First-principles data

* AbA–BcB–CaC–BcB–CaC–BcB-stacked 6-layer WS2 slab, stacking order: bottom → top, anions: uppercase: r2SCAN+rVV10 (remark: not checked against measurements) mean electrostatic potential at layer 2's atoms minus layer 1's (from the bottom) -46.4 mV, electron transfer upward from layer 1 to layer 2 1.64 ×10¹² cm⁻², mean electrostatic potential at layer 3's atoms minus layer 2's (from the bottom) -54.3 mV, electron transfer upward from layer 2 to layer 3 1.71 ×10¹² cm⁻², mean electrostatic potential at layer 4's atoms minus layer 3's (from the bottom) 54.7 mV, electron transfer upward from layer 3 to layer 4 -1.75 ×10¹² cm⁻²
* Ta (space group Im-3m, cubic), substitutional beryllium: optB86b-vdW on r2SCAN geometries (remark: not checked against measurements) solution energy (against bulk Be) 1.08 eV
* cubic AsB (space group F-43m, cubic), complex formed by the hydrogen interstitial and an arsenic vacancy, +1 charge state, C_3v configuration: DFT (r2SCAN) bond length H-B (at the defect, 64-site cell, one k-point) 1.204 Å, net spin moment 1 μB
* gaseous SeH(NEt2), name: (diethylamido)hydridoselenium: ωB97M-V//ωB97X-D3(BJ) N 2p share of the orbital emptied by vertical ionization 68 %, H 1s share of the orbital emptied by vertical ionization 21 %, C 2p share of the orbital emptied by vertical ionization 5 %, root-mean-square radius of the orbital emptied by vertical ionization 1.5 Å
* otherwise clean Si0.25Ge0.75(001)-2×1, band of the bend of SiH bonded to two Ge and Si (the higher in wavenumber of 2 such; one mode per cell) at the reacting site before the step Cl* + H* → HCl(g) (at neighbouring atoms of two dimers in one row (Si-Cl and Si-H)), supercell cross-section 2.5 nm²: r2SCAN+rVV10 (remark: not checked against measurements) infrared intensity (per cell, field normal to the surface) 0.0 km/mol
* Sr and Hf co-doped wurtzite AlN (12.5% and 12.5% of cation sites, respectively), fully relaxed, single Al36Sr6Hf6N48 SQS: HSE06 on r2SCAN+rVV10 geometries (remark: this method missed its lab check) theoretical band gap (counting any defect levels) 2.54 eV
* gallium dangling bond back-bonded to three nitrogen atoms near the interface of SiO2 on polar Al0.25Ga0.75N faces, 0.6 Å into the Al0.25Ga0.75N from interface 1, the metal face, (0001), of Al0.25Ga0.75N against SiO2, total charge 0, reaction: among the atoms of Ga• + NH3, a step that breaks N-H and forms Ga-H: r2SCAN + transition-state theory with a kT/h prefactor (remark: one path at one site in one model; a more direct path may be much lower; not checked against measurements) log10 of the zero-point-corrected forward rate per second (at 125 °C) -1.6, log10 of the zero-point-corrected forward rate per second (at 400 °C) 4.5
* P-doped ZnO (P63mc, 2.78% of Zn sites substituted, 1.2×10²¹ cm⁻³), q = 0 dopants in a periodic supercell, undoped-host r2SCAN lattice parameters, site symmetry C_s, scalar-relativistic: TASK on r2SCAN geometries (remark: the same calculation in HSE06 missed its lab check; another form is close in energy, and other methods may prefer it) Fermi level above the valence band edge 3.182 eV, rise of the absorption edge 1.255 eV, optical effective mass of the electrons 0.498 m_e, unscreened plasma energy 1.81 eV
* 4H-CSi, complex formed by silicon-site magnesium and carbon on the silicon site, most stable geometry for each charge state: DD-r2SCAN (remark: the spin is unsure; its two charges lie on unlike sites or axes; not checked against measurements) transition level above valence band (0/-1) 1.03 eV, pressure coefficient of the transition level's height above the valence band (0/-1) -31 meV/GPa, pressure coefficient of the transition level's depth below the conduction band (0/-1) 34 meV/GPa
* otherwise H-covered Si(110), band of the rock of PH2 bonded to Ge (one mode per cell) at the reacting site after the step PH3(g) → PH2* + H* (at two bonded surface atoms (bare Ge and bare Ge)), 1.3 nm² cell: r2SCAN+rVV10 (remark: the product may have lower forms) harmonic wavenumber 681 cm-1, harmonic wavenumber with D in place of H 491 cm-1
* gas-phase abstraction Co(Me-amd)2 + OH → Co(CH3NC(CH2)NCH3)(Me-amd) + H2O, Me-amd: N,N'-dimethylacetamidinate: transition-state theory with Eckart tunneling on r2SCAN-D4//ωB97X-D3(BJ) (remark: not checked against measurements; overstated, as the saddle lies below the reactants) log10 of the rate constant in cm³ molecule⁻¹ s⁻¹ (100 °C, high-pressure limit) -9.3, log10 of the rate constant in cm³ molecule⁻¹ s⁻¹ (200 °C, high-pressure limit) -9.2, log10 of the rate constant in cm³ molecule⁻¹ s⁻¹ (300 °C, high-pressure limit) -9.2, log10 of the rate constant in cm³ molecule⁻¹ s⁻¹ (400 °C, high-pressure limit) -9.2
* LiF(100), ligand transfer F* + SiHCl3 → Cl* + SiHFCl2, which hands Cl to a top Li atom (originally bonded to 5 F), 1.18 nm^2 surface supercell: rev-vdW-DF2//r2SCAN+rVV10 (remark: r2SCAN+rVV10 missed its lab check on barriers; the saddle may be that of another motion) activation barrier (from the adsorbed state) 0.82 eV, transition-state energy (relative to the separated reactants) 0.54 eV, reverse barrier (from the adsorbed products) 0.97 eV, overall barrier (largest rise from any state to a later one, desorption included) 0.82 eV
* N2OSi2 (space group Cmc21, orthorhombic), complex formed by silicon-site boron and silicon-site aluminum, charge 0, spin 1, about C1 symmetry, nucleus: B with 1 O at 1.44 Å and 3 N at 1.54 to 1.66 Å, part of the defect, 1.58 Å from the atom with the most spin: hybrid DFT (HSE06) quadrupole coupling eQVzz/h of ¹¹B 0.90 MHz, field-gradient asymmetry η 0.69, net spin on the atom (in its Voronoi cell) -0.020 electrons, net s spin on the atom (in its PAW sphere) -0.008 electrons, net p spin on the atom (in its PAW sphere) -0.026 electrons
* adsorbate-free Al(111) surface, ordered monolayer of the phosphonic acid C11H23O3P (R-PO(OH)2 → RPO3H* + ½ H2, R = undec-10-enyl): rev-vdW-DF2 (remark: not checked against measurements; a thicker slab binds a little more weakly; a small difference, which magnifies errors) reaction energy per added molecule (on going from 3.63 to 4.15 per nm², negative if favourable) -3.0 eV, reaction energy per added molecule (on going from 4.15 to 4.84 per nm², negative if favourable) -3.0 eV
* bare (0001) surface of α-Al2O3, surface Al atom (bonded to 3 O, and to N of the adsorbate; 0.4 Å above the adsorbate-free surface's top heavy atom; Al-O 1.72 to 1.73 Å, Al-adsorbate N 1.99 Å) beside intact adsorbed Ta(NMe2)5, coverage 0.73 × 10¹⁴ cm⁻²: HSE06 ΔSCF on r2SCAN+rVV10 geometries (remark: its lab check passed, but had no case like this; partly dissociated, with a bond stretched by over 18%; at best metastable, as a reacted form is lower) core-level Al 2p3/2 binding-energy shift (relative to the substrate's own line) -0.61 eV
* Si3N4/Si(111) interface, N vacancy (charge +1; 3.6 Å into the amorphous Si3N4 from the interface; nearest its centre are Si at 1.2 Å, Si at 1.4 Å and N at 2.1 Å) in a stack: PBEsol on HSE06 geometries (remark: atoms' shifts narrowly missed their lab check; one small model of the interface; atoms move off their sites) initial-state N 1s binding-energy shift caused by the defect (one atom 2.6 Å from the defect's centre, the highest in value of 3 sorts there) 0.32 eV, initial-state N 1s binding-energy shift caused by the defect (one atom 2.7 Å from the defect's centre) 0.41 eV, initial-state N 1s binding-energy shift caused by the defect (one atom 2.9 Å from the defect's centre, the lower in value of 2 sorts there) 0.33 eV, initial-state N 1s binding-energy shift caused by the defect (one atom 2.9 Å from the defect's centre, the higher in value of 2 sorts there) 0.97 eV, initial-state Si 2p binding-energy shift caused by the defect (one atom 3.0 Å from the defect's centre) -0.14 eV, initial-state Si 2p binding-energy shift caused by the defect (one atom 3.2 Å from the defect's centre, the lower in value of 2 sorts there) -0.15 eV